Relaxed structures from a DFT study of an ordered monolayer of the thiol C4H10S (R-SH → RS* + ½ H2, R = butyl) on bare ZrN(100)

They can include metastable forms, forms that only their symmetry keeps from distorting, and reference structures, such as a clean host or a free molecule. Many lattices were held, and may come from another functional. Learned potentials proposed many of the starting structures, and made any amorphous part.

A slab (4 C, 9 H, 8 N, 1 S and 8 Zr atoms), relaxed in rev-vdW-DF2 with the first 8 atoms held:
30
Lattice="4.4883 0.8977 0 -0.8977 4.4883 0 0 0 30" pbc="T T F"
N 0 0 1
Zr 2.244 0.449 1
Zr -0.449 2.244 1
N 1.795 2.693 1
Zr 0 0 3.289
N 2.244 0.449 3.289
N -0.449 2.244 3.289
Zr 1.795 2.693 3.289
Zr 4.03 3.147 5.586
Zr 1.355 4.932 5.577
N 0.007 0.012 5.663
N 1.785 2.682 5.665
N 3.965 3.194 7.818
N 1.419 4.889 7.791
Zr 0.012 0.014 7.922
Zr 1.787 2.675 7.922
S 1.11 1.179 10.12
H 3.76 3.582 10.629
C -0.124 1.969 11.221
H 3.679 2.076 11.569
H 1.154 3.516 12.012
C 0.548 2.674 12.394
H 1.249 1.973 12.884
H 3.329 4.786 12.939
C -0.457 3.187 13.427
H 3.415 3.239 13.786
H 0.84 4.718 14.287
C 0.219 3.868 14.617
H 0.88 3.165 15.15
H -0.519 4.25 15.34

A slab (4 C, 9 H, 8 N, 1 S and 8 Zr atoms), relaxed in rev-vdW-DF2 with the first 8 atoms held:
30
Lattice="4.4883 0.8977 0 -0.8977 4.4883 0 0 0 30" pbc="T T F"
N 0 0 1
Zr 2.244 0.449 1
Zr -0.449 2.244 1
N 1.795 2.693 1
Zr 0 0 3.289
N 2.244 0.449 3.289
N -0.449 2.244 3.289
Zr 1.795 2.693 3.289
Zr -0.444 2.253 5.573
Zr 1.34 4.928 5.584
N 4.476 0.903 5.659
N 1.807 2.684 5.663
N -0.404 2.32 7.787
N 1.295 4.86 7.817
Zr 4.471 0.909 7.919
Zr 1.812 2.682 7.921
S 3.318 2.015 10.118
H 0.967 4.622 10.639
C 2.548 0.775 11.228
H 2.461 4.614 11.601
H 0.919 1.975 11.987
C 1.801 1.438 12.383
H 2.452 2.2 12.851
H -0.18 4.146 12.977
C 1.36 0.427 13.445
H 1.353 4.38 13.824
H -0.265 1.639 14.259
C 0.622 1.084 14.612
H 1.274 1.805 15.134
H 0.28 0.339 15.349

A slab (4 C, 9 H, 8 N, 1 S and 8 Zr atoms), relaxed in rev-vdW-DF2 with the first 8 atoms held:
30
Lattice="4.4883 0.8977 0 -0.8977 4.4883 0 0 0 30" pbc="T T F"
N 0 0 1
Zr 2.244 0.449 1
Zr -0.449 2.244 1
N 1.795 2.693 1
Zr 0 0 3.289
N 2.244 0.449 3.289
N -0.449 2.244 3.289
Zr 1.795 2.693 3.289
Zr 2.249 0.457 5.577
Zr 4.034 3.134 5.586
N 1.783 2.7 5.662
N -0.887 4.48 5.665
N 2.292 0.522 7.792
N 3.988 3.067 7.815
Zr 1.78 2.707 7.922
Zr -0.88 4.48 7.921
S 0.608 3.794 10.122
H 3.623 2.821 10.532
C -0.204 2.533 11.178
H 0.585 1.862 11.558
H 2.778 4.79 11.918
C 3.489 4.048 12.326
H 2.866 3.252 12.777
H 0.49 4.582 12.965
C -0.135 3.788 13.413
H 0.57 3.03 13.805
H 3.736 1.558 14.198
C 3.524 5.261 14.56
H 2.909 4.48 15.037
H 0.573 0.322 15.338

A slab (8 C, 18 H, 20 N, 2 S and 20 Zr atoms), relaxed in rev-vdW-DF2 with the first 20 atoms held:
68
Lattice="0 11.6696 0 -4.4883 -0.8977 0 0 0 30" pbc="T T F"
Zr -2.244 -0.449 1
N 0 0 1
N -2.693 1.795 1
Zr -0.449 2.244 1
Zr -3.142 4.04 1
N -0.898 4.488 1
N -3.591 6.284 1
Zr -1.346 6.732 1
Zr -4.04 8.528 1
N -1.795 8.977 1
N -2.244 -0.449 3.289
Zr 0 0 3.289
Zr -2.693 1.795 3.289
N -0.449 2.244 3.289
N -3.142 4.04 3.289
Zr -0.898 4.488 3.289
Zr -3.591 6.284 3.289
N -1.346 6.732 3.289
N -4.04 8.528 3.289
Zr -1.795 8.977 3.289
Zr -2.222 -0.436 5.579
Zr -0.424 2.242 5.58
Zr -3.153 4.027 5.558
N -3.607 6.28 5.63
Zr -1.367 6.73 5.603
Zr -4.055 8.533 5.554
N -1.81 8.977 5.64
N -2.668 1.799 5.664
N -0.911 4.482 5.652
N -4.467 10.774 5.664
N -2.171 -0.384 7.808
N -0.342 2.203 7.808
N -3.229 4.068 7.778
Zr -3.629 6.287 7.807
N -4.107 8.481 7.771
Zr -2.655 1.823 7.916
Zr -0.922 4.477 7.899
N -1.383 6.726 7.94
Zr -1.823 8.983 7.883
Zr -4.434 10.759 7.915
S -1.994 3.298 10.111
S -2.945 10.055 10.147
H -4.472 7.295 10.166
H -4.484 1.098 10.575
H -2.852 7.061 10.904
H -0.81 5.93 11.101
C -3.866 7.469 11.083
C -0.743 2.522 11.199
C -3.803 8.967 11.36
H -0.34 10.255 11.466
H -1.817 0.703 11.658
H -0.213 3.338 11.716
H -3.722 4.744 11.861
C -0.21 6.131 12.007
C -1.379 1.562 12.201
C -0.052 7.629 12.246
H -3.288 9.13 12.325
H -1.041 8.092 12.425
H -3.985 -0.26 12.729
H -2.221 2.066 12.712
H -0.722 5.639 12.851
C -0.376 1.064 13.244
H -3.951 6.906 13.166
H -1.341 10.816 13.637
H -4.486 1.029 13.825
C -0.981 0.029 14.193
H -1.843 0.447 14.739
H -0.246 11.351 14.936

A slab (8 C, 18 H, 20 N, 2 S and 20 Zr atoms), relaxed in rev-vdW-DF2 with the first 20 atoms held:
68
Lattice="-3.5906 6.2836 0 -6.2836 -3.5906 0 0 0 30" pbc="T T F"
Zr -6.732 -1.347 1
N -4.488 -0.898 1
Zr -2.244 -0.449 1
N 0 0 1
N -7.181 0.898 1
Zr -4.937 1.346 1
N -2.693 1.795 1
Zr -7.63 3.142 1
N -5.386 3.591 1
Zr -3.142 4.04 1
N -6.732 -1.347 3.289
Zr -4.488 -0.898 3.289
N -2.244 -0.449 3.289
Zr 0 0 3.289
Zr -7.181 0.898 3.289
N -4.937 1.346 3.289
Zr -2.693 1.795 3.289
N -7.63 3.142 3.289
Zr -5.386 3.591 3.289
N -3.142 4.04 3.289
Zr -6.716 -1.359 5.57
Zr -2.258 -0.468 5.575
Zr -4.955 1.358 5.567
N -2.694 1.794 5.629
Zr -7.631 3.145 5.612
Zr -3.13 4.057 5.564
N -4.495 -0.893 5.66
N -7.178 0.894 5.654
N -5.383 3.595 5.655
N -3.597 6.279 5.658
N -6.772 -1.423 7.797
N -2.322 -0.415 7.82
N -4.902 1.418 7.792
Zr -2.689 1.794 7.771
N -3.061 4.009 7.78
Zr -4.537 -0.891 7.917
Zr -7.142 0.906 7.912
Zr -5.377 3.625 7.915
Zr -3.6 6.239 7.912
N -7.632 3.142 7.971
S -4.255 4.704 10.13
S -5.772 0.177 10.153
H -1.278 2.147 10.319
H -2.588 -0.216 10.741
H -7.04 3.768 10.954
C -6.86 -0.994 11.054
C -1.967 -0.968 11.262
H -6.251 -1.822 11.452
H -8.118 0.614 11.737
C -6.427 4.173 11.786
H -3.125 2.071 12.004
H -1.459 -0.456 12.097
H -5.779 3.338 12.113
C -7.639 -0.287 12.16
H -4.401 -0.856 12.599
H -8.768 2.969 12.664
C -2.433 2.422 12.794
C -3.749 -1.682 12.938
H -6.93 0.065 12.934
H -1.971 1.517 13.23
H -3.711 4.06 13.449
C -8.179 3.44 13.471
H -3.129 -1.268 13.755
H -7.536 2.652 13.898
C -3.23 3.161 13.869
H -5.29 -2.517 14.256
H -4.02 2.523 14.297
H -2.576 3.49 14.695

A slab (8 C, 18 H, 20 N, 2 S and 20 Zr atoms), relaxed in rev-vdW-DF2 with the first 20 atoms held:
68
Lattice="0 11.6696 0 -4.4883 -0.8977 0 0 0 30" pbc="T T F"
Zr -2.244 -0.449 1
N 0 0 1
N -2.693 1.795 1
Zr -0.449 2.244 1
Zr -3.142 4.04 1
N -0.898 4.488 1
N -3.591 6.284 1
Zr -1.346 6.732 1
Zr -4.04 8.528 1
N -1.795 8.977 1
N -2.244 -0.449 3.289
Zr 0 0 3.289
Zr -2.693 1.795 3.289
N -0.449 2.244 3.289
N -3.142 4.04 3.289
Zr -0.898 4.488 3.289
Zr -3.591 6.284 3.289
N -1.346 6.732 3.289
N -4.04 8.528 3.289
Zr -1.795 8.977 3.289
Zr -3.157 4.048 5.545
N -2.693 1.795 5.624
Zr -0.45 2.244 5.6
N -0.913 4.491 5.633
Zr -1.342 6.744 5.587
Zr -4.042 8.521 5.586
Zr -2.226 11.211 5.555
N -3.586 6.285 5.672
N -1.799 8.975 5.665
N -4.473 10.77 5.657
N -3.21 3.989 7.747
N -2.179 -0.387 7.765
Zr -2.698 1.805 7.794
N -1.312 6.793 7.834
N -4.084 8.46 7.821
Zr -4.462 -0.891 7.905
N -0.452 2.246 7.937
Zr -0.919 4.5 7.879
Zr -3.572 6.255 7.917
Zr -1.805 8.996 7.92
S -2.956 10.136 10.119
H -3.604 3.399 10.176
S -2.088 5.285 10.18
H -1.942 2.919 10.652
H -0.038 9.264 10.656
C -2.734 3.679 10.805
C -3.775 8.933 11.236
H -3.011 8.213 11.577
H -0.038 2.895 12.043
H -0.733 11.211 12.045
C -3.165 3.663 12.267
H -2.87 1.521 12.422
H -3.97 4.406 12.417
C -4.431 9.635 12.421
C -3.652 2.265 12.667
H -2.319 3.967 12.908
H -1.315 8.938 12.919
H -3.682 10.269 12.93
C -0.547 9.55 13.426
H -4.253 7.946 13.762
C -4.018 2.155 14.146
H -1.934 10.979 14.318
H -4.411 1.155 14.389
H -0.299 3.793 14.421
C -1.161 10.258 14.633
H -3.138 2.337 14.784
H -0.395 10.819 15.194
H -1.632 9.545 15.328

A slab (4 C, 9 H, 12 N, 1 S and 12 Zr atoms), relaxed in rev-vdW-DF2 with the first 12 atoms held:
38
Lattice="-3.5906 6.2836 0 -4.4883 -0.8977 0 0 0 30" pbc="T T F"
Zr -2.244 -0.449 1
N 0 0 1
Zr -4.937 1.347 1
N -2.693 1.795 1
N -5.386 3.591 1
Zr -3.142 4.04 1
N -2.244 -0.449 3.289
Zr 0 0 3.289
N -4.937 1.347 3.289
Zr -2.693 1.795 3.289
Zr -5.386 3.591 3.289
N -3.142 4.04 3.289
N -0.012 -0.002 5.648
Zr -4.938 1.346 5.593
N -2.693 1.795 5.627
Zr -3.133 4.052 5.562
Zr -5.843 5.822 5.558
N -5.376 3.592 5.66
N -2.322 -0.42 7.782
Zr -2.695 1.791 7.797
N -3.068 4.006 7.797
N -4.938 1.347 7.934
Zr -5.366 3.615 7.907
Zr -3.604 6.256 7.898
S -4.326 4.896 10.144
H -2.796 -0.151 10.282
H -5.272 0.531 10.741
C -1.98 -0.358 11.003
H -3.125 2.193 11.103
C -1.4 0.952 11.53
H -5.733 2.829 11.844
H -6.017 5.329 11.816
C -2.484 1.938 11.973
H -0.709 0.742 12.368
C -1.914 3.225 12.564
H -3.156 1.449 12.702
H -2.717 3.932 12.821
H -5.818 2.117 13.476

A slab (4 C, 9 H, 12 N, 1 S and 12 Zr atoms), relaxed in rev-vdW-DF2 with the first 12 atoms held:
38
Lattice="-3.5906 6.2836 0 -4.4883 -0.8977 0 0 0 30" pbc="T T F"
Zr -2.244 -0.449 1
N 0 0 1
Zr -4.937 1.347 1
N -2.693 1.795 1
N -5.386 3.591 1
Zr -3.142 4.04 1
N -2.244 -0.449 3.289
Zr 0 0 3.289
N -4.937 1.347 3.289
Zr -2.693 1.795 3.289
Zr -5.386 3.591 3.289
N -3.142 4.04 3.289
Zr -4.937 1.346 5.595
N -2.692 1.795 5.628
Zr -3.155 4.042 5.565
N -8.065 5.388 5.649
Zr -5.821 5.832 5.561
N -5.398 3.589 5.651
N -2.177 -0.391 7.793
Zr -2.697 1.788 7.815
N -3.201 3.986 7.803
N -4.945 1.346 7.912
Zr -5.416 3.602 7.9
Zr -8.05 5.364 7.892
S -6.801 4.31 10.144
H -3.945 1.012 10.154
H -2.387 1.823 10.57
H -4.973 5.839 10.617
C -3.331 1.398 10.993
H -4.326 3.316 11.009
C -5.799 5.411 11.215
C -4.098 2.499 11.702
C -2.972 0.24 11.912
H -5.333 4.755 11.964
H -5.049 2.115 12.109
H -3.894 -0.161 12.376
H -3.507 2.924 12.531
H -2.347 0.625 12.742

A slab (4 C, 9 H, 12 N, 1 S and 12 Zr atoms), relaxed in rev-vdW-DF2 with the first 12 atoms held:
38
Lattice="-3.5906 6.2836 0 -4.4883 -0.8977 0 0 0 30" pbc="T T F"
Zr -2.244 -0.449 1
N 0 0 1
Zr -4.937 1.347 1
N -2.693 1.795 1
N -5.386 3.591 1
Zr -3.142 4.04 1
N -2.244 -0.449 3.289
Zr 0 0 3.289
N -4.937 1.347 3.289
Zr -2.693 1.795 3.289
Zr -5.386 3.591 3.289
N -3.142 4.04 3.289
Zr -4.938 1.347 5.594
N -2.693 1.796 5.625
N -5.375 3.592 5.644
Zr -3.134 4.051 5.555
Zr -5.846 5.823 5.566
N -0.012 -0.002 5.657
N -2.322 -0.42 7.808
Zr -2.698 1.798 7.806
N -3.059 4.011 7.775
N -4.944 1.344 7.93
Zr -5.37 3.618 7.887
Zr -3.616 6.262 7.901
H -3.797 2.183 10.184
S -4.588 4.984 10.153
H -6.763 3.467 10.382
C -3.18 4.12 10.958
C -3.325 2.605 11.103
H -2.317 2.153 11.189
H -4.73 0.188 11.556
H -3.038 4.585 11.95
H -5.17 2.605 12.231
C -4.16 2.163 12.307
C -4.245 0.643 12.436
H -3.239 0.198 12.516
H -3.704 2.595 13.217
H -4.824 0.344 13.324
